Formula	Space group	System	Method	Remark	Result
Pb4SSe2Te	Cmmm, No. 65	-	HISS	doubtful	electron effective mass 0.15 mₑ
ScRhZn4	F-43m, No. 216	+2.4% uniaxial deformation along [001]	sX-LDA	-	computed band gap 0.15 eV
ZrIr5P	P4/mmm, No. 123	-	PBEsol	-	softest optical mode frequency at q = 0 (negative if unstable) 106.4 cm⁻¹; phonon contribution to the basal-plane electrical resistivity at 300 K 11.62 micro-ohm cm; ρc (phonon-limited, 300 K) 14.23 micro-ohm cm; electron-phonon coupling constant λ 0.270; mean free path of electrons at 300 K 10.68 nm
NaIrTe2	P-3m1	-	PET-OMAD-S (machine-learned potential)	without LO-TO splitting	top zone-centre optical mode 181 cm⁻¹